DFT results

## vacancy-ordered double perovskite Cs2SnBr6 (Fm-3m), ion: Br, by: vacancy, directions: 1
r²SCAN (on a learned potential's structures, which DFT didn't relax again where its forces were small, with any size correction from that potential's own relaxations) results
migration barrier for Br by vacancies: 1.11 eV